crystal, symmetry, method, result
Cd₅ZnSe₂Te₄, "P3m1, #156", r²SCAN, hole effective mass mh* harmonically averaged over directions 0.256 m0
SnGe, "P3̄m1, #164", r²SCAN, lattice parameter a 4.313 angstrom; lattice constant c 7.209 angstrom; D_calc 5.471 g/cm3; mean nearest-neighbour (NN) spacing 2.626 angstrom; minimum first-shell coordination distance d_min of Sn 2.659 angstrom; d_max from Sn to its first coordination shell 2.750 angstrom